Simulation summary

- Ti6Sb2O [No. 12]: HISS density of states within about 0.2 eV of the Fermi level 0.558 states/eV per atom